Simulation summary

crystal  system  method  remark  result
SiO$_2$ (amorphous, dried, strained and exposed Si, free OH: 1.4/nm²)  surface O atom (bonded to Si, and to Si of the adsorbate; 0.8 Å below the adsorbate-free surface's top heavy atom) beside reacted Si2H6 (split into H5Si2 (on O) and H (on Si)), adsorbed at a surface density of 0.69 × 10¹⁴ per cm²  r²SCAN ΔSCF on r²SCAN+rVV10 geometries  its lab check passed, but had no case like this; one small patch, and a learned potential made the glass; the surface is metastable, as it has a lower form; other products may be lower  O 1s binding energy (referenced to the vacuum level of the adsorbate-free surface, calibrated to one measured line) 537.61 eV; O 1s binding energy shift relative to the substrate peak -0.55 eV; O 1s initial-state shift vs. the substrate line -0.41 eV; final-state (screening) contribution to the O 1s binding energy shift from the substrate line -0.14 eV
α-Al$_2$O$_3$ with a hydroxylated (0001) facet carrying terminal OH at 5.1 nm⁻² and bridged OH at 5.1 nm⁻²  surface O atom (bonded to 3 Al; 2.4 Å below the surface's top heavy atom; one of 14 alike)  HSE06 ΔSCF on r²SCAN+rVV10 geometries  -  E$_B$(O 1s) (E$_{vac}$ = 0, calibrated to one experimental line) 536.24 eV; O 1s binding energy shift relative to the substrate peak -0.25 eV
hydroxylated monoclinic HfO$_2$($\bar{1}$11) surface (2.3 terminal OH/nm², 2.3 bridging OH/nm²)  surface O atom (bonded to 2 Hf, and to Hf of the adsorbate; 0.7 Å below the adsorbate-free surface's top heavy atom) beside the adsorbed product of the step (O)2Hf(NEtMe)2* + H2O → (O)2Hf(NEtMe)(OH)* + HNEtMe (earlier: Hf(NEtMe)4 binds at O-H and loses NEtMe as HNEtMe, then the grafted group loses NEtMe as HNEtMe to another O-H), adsorbed at a surface density of 0.76 × 10¹⁴ per cm²  r²SCAN ΔSCF on r²SCAN+rVV10 geometries  its lab check passed, but had no case like this; the product may have lower forms  O 1s binding energy (referenced to the vacuum level of the adsorbate-free surface, calibrated to one measured line) 535.13 eV; O 1s binding energy shift relative to the substrate peak -0.07 eV; O 1s initial-state shift vs. the substrate line -0.17 eV; final-state (screening) contribution to the O 1s binding energy shift from the substrate line 0.10 eV